Crystal  Symmetry  Case  Theory  Remark  Result  experimental value
Ga4AlAs5  I-4  neutral As vacancy (next to 4 Ga), 30-atom cell, from the pure elements  GGA-PBEsol  -  formation energy 3.35 eV  -
ordered Hf₀.₅Zr₀.₅C  R3̄m  neutral V_Hf, 32-atom supercell under +1% (0001) biaxial strain ({111} of the parent cubic lattice), pure-element chemical potentials  GGA-PBE  -  formation energy 9.38 eV  -
ordered Sn₀.₅Si₀.₅  I4̄m2  -  GGA-PBE  -  density of states within about 0.4 eV of the Fermi energy 0.405 states/eV per atom; enthalpy of mixing ΔH_mix with respect to pure I41/amd tin and I41/amd silicon 193.2 meV atom⁻¹  -
AlNbO4  Cmmm  (010) surface, 12.9 Å film  revPBE  -  E_vac − E_VBM 6.89 eV  -
ordered NbAs₁.₅P₀.₅  -  thin (010)-oriented layer, thickness t ≈ 8 Å (ordered-cell indices), Bi substitution at the outermost As sites  rev-vdW-DF2  -  E_vac − EF 4.37 eV  -
TiVSi₄  Amm2  (010)-oriented surface, thickness t = 3.4 Å  WC  -  density of states within about 0.2 eV of the Fermi energy 1.124 states/eV per atom  -
RbAlHf₂SO₅  Pmmm  -  SevenNet-l3i5+D3(BJ) (machine-learned potential)  -  atomic volume 16.3 Å^3/atom  -
Zr2Sn2S5Se3  Cm  Cl substituting for S (site 2 of 3), 1 in 10  LDA  -  substitution energy E_sub -1.09 eV  -
ScAlO3  R3c  -  SevenNet-l3i5 (machine-learned potential)  -  elastic constant C44 95.63 GPa; polycrystalline Poisson's ratio ν (Hill average) 0.279; polycrystalline longitudinal sound velocity 8.885 km/s; polycrystalline shear wave velocity 4.920 km/s; ΘD (elastic) 756.2 K  ScAlO3 (perovskite, Pnma): longitudinal speed of sound 10.08 km/s (isotropic aggregate), transverse speed of sound 5.72 km/s (isotropic aggregate)
AgIn  P3m1  (112̄0)-oriented surface, thickness t = 4.7 Å  LDA  -  E_vac − EF 4.45 eV  -
Cd₅HgS₃Te₂Se  Pm  -  revPBE+D3(BJ)  -  formation energy -0.45 eV per atom  -
WZ aluminum arsenide  -  (101̄0)-oriented surface, thickness t = 14.0 Å  PET-OMat-S (machine-learned potential)  -  surface formation energy 0.64 J/m2  -
Pt2Bi3Sb  R-3  Pb substituting for Sb, 1 in 4  r²SCAN  -  substitution energy E_sub 0.49 eV  -
ordered TiSe₀.₅S₀.₅  Imm2  -  GGA-PBE  doubtful: the average over energy may be far from the value at the Fermi level itself, and can even change the other way  density of states within about 0.4 eV of the Fermi energy 0.377 states/eV per atom  -
ordered Hf₀.₅Zr₀.₅N  P6̄m2  neutral Zr_Hf, pure-element reservoirs, 36-atom supercell  PET-MAD-S 1.6 (machine-learned potential)  -  formation energy -0.12 eV  -
SnSb (tin antimonide)  I4̄m2  (100)-oriented surface, thickness t = 15.1 Å  GGA-PBE  -  density of states within about 0.2 eV of the Fermi energy 0.513 states/eV per atom  -